First-principles data

Task: estimate the r2SCAN ΔSCF on r2SCAN+rVV10 geometries result for a surface Hf atom (bonded to 6 O, and to Br of the adsorbate; 1.9 Å below the adsorbate-free surface's top heavy atom) beside intact adsorbed HBr on hydroxylated (1̄11) surface of monoclinic HfO₂ with 2.3 terminal and 2.3 bridging OH groups per nm² (adsorbed at a surface density of 0.76 × 10¹⁴ per cm²) (remark: its lab check passed, but had no case like this; at best metastable, as a reacted form is lower; less sure for a transition metal in a compound).
Answer: Hf 4f7/2 chemical shift referenced to the substrate's own Hf 4f7/2 line 0.20 eV, Hf 4f7/2 CLS in the initial-state approximation, relative to the substrate peak 0.16 eV and relaxation contribution to the Hf 4f7/2 chemical shift with respect to the substrate peak 0.04 eV